First-principles data

[LAK on r²SCAN geometries] a-InZnO (In:Zn = 1:5), Zn atom (bonded to 4 O; 3.71 Å from the defect) at an O vacancy (charge +2; the missing O was bonded to 2 In and 2 Zn; nearest metals In at 2.2 Å, Zn at 2.2 Å, In at 2.4 Å, Zn at 2.5 Å and Zn at 3.2 Å) (remark: such values missed their lab check; a learned potential made the glass; the structure isn't a minimum in HSE06): zinc-67 quadrupolar coupling C_Q = 24.1 MHz
[r2SCAN] rutile TiO2, vanadium on the Ti site, q = +1 (remark: such values missed their lab check): initial-state O 1s BE shift vs. pristine bulk (one atom at 1.8 Å from the defect center, lower-valued of 2 distinct environments there) = 0.50 eV, initial-state O 1s core-level binding energy shift relative to the pristine crystal, averaged over 2 atoms at 1.8 Å from the defect center (higher value of 2 inequivalent site types at that distance) = 0.58 eV, O 1s binding-energy shift from the defect-free crystal in the initial-state approximation (average of 2 atoms 2.0 Å from the defect center) = 0.07 eV, O 1s binding energy shift relative to defect-free bulk in the initial-state approximation (single atom 2.1 Å from the defect centre) = 0.02 eV, O 1s binding energy shift relative to defect-free bulk in the initial-state approximation (single atom 3.3 Å from the defect centre) = -0.05 eV, O 1s binding energy shift relative to defect-free bulk in the initial-state approximation (single atom 3.4 Å from the defect centre) = -0.03 eV
[r²SCAN molecular dynamics] clean MgO(100), recoil ejection of Mg from the surface, PKA: Mg, 5 Mg-O bonds to the surface, depth 0.04 Å below the highest atom, recoil energy 18.21 eV at polar angle 50° from the outward normal, random unblocked azimuth, 1.41 nm² cell, 0 K, single MD trajectory: strongest attractive force pulling the magnesium atom back towards the surface = 3.44 eV/Å, height of the Mg atom above its initial position when the force peaks = 2.06 Å, polar emission angle as the Mg comes clear of the surface = 63 deg, in-plane Ek of the Mg recoil as it escapes the surface = 0.88 eV, kinetic energy of the substrate when Mg clears the surface = 2.24 eV, maximum atomic displacement in the slab as the Mg atom clears the surface = 2.70 Å
[r2SCAN] a-InGaO (In:Ga = 2:1), In atom (bonded to 5 O; 3.51 Å from the defect) at an O vacancy holding one H (charge -1; as H on metal; the missing O was bonded to 2 In and 1 Ga; nearest metals Ga at 1.8 Å, In at 2.0 Å, In at 2.4 Å, In at 3.4 Å and In at 3.5 Å) (remark: not checked against measurements; a learned potential made the glass; it may ionize in a larger cell; metals trap two of the electrons, and in HSE06 such forms are almost never as stable as charge +1; includes a lasting rearrangement of the glass; without the cell's charged background, about 0.2 eV higher per unit of positive charge; with the core hole its sign may differ): In 1s binding energy shift in the initial-state approximation, relative to the In mean in the pristine film = 0.39 eV, initial-state contribution to the In 1s binding energy shift, referenced to the same atom with no defect present = 0.06 eV
[r2SCAN] H interstitial close to the Si(001)/Si2N2O interface, 0.1 Å from interface 2 on the amorphous Si2N2O side, Fermi level at the Si VBM, H2 molecules as reference, 1 N neighbours (q = +1), 1 Si neighbours (q = -1) (remark: one site in one model; not checked against measurements): ΔEf, charge state 0 = 1.11 eV
[HSE06 on r²SCAN+rVV10 geometries] non-polar orthorhombic (Pbcn) Hf0.5Zr0.5O2 with Se on 1.56% of the anion sites, stress-free, one quasi-random Hf16Zr16O63Se cell (remark: not checked against measurements): total energy relative to the ferroelectric orthorhombic phase (Pca21) = -1.1 meV per formula unit
[r²SCAN+rVV10] shorted metal-ferroelectric-metal structure of Pca2_1 Hf0.5Zr0.5O2(111) with Ru(0001) as top and bottom electrodes, 6 cation planes thick, ordered alloy, hcp Ru strained to fit the film, abrupt single-domain model, polarization counted from cubic fluorite, with Pt in place of the metal of the electrode's first plane at its top interface, polarized toward the top interface, at the interface that the polarization points toward (remark: not checked against measurements): surface density of contacts between the film's Zr and the electrode's Pt = 13.3 per nm², closest Zr(film)···Pt(electrode) contact = 2.98 Å, average length of interfacial contacts between Zr atoms of the film and Pt atoms of the electrode = 3.30 Å
[DD-RSH-CAM] MgZn3Se4 in P-43m, Ru on Zn's site, an ordered alloy (remark: less sure for a partly filled d or f shell): E(2+/+) - E_VBM = 0.33 eV, E_CBM - E(2+/+) = 3.04 eV, E(+/0) - E_VBM = 0.90 eV, E_CBM - E(+/0) = 2.47 eV, E(0/-) - E_VBM = 2.54 eV, E_CBM - E(0/-) = 0.83 eV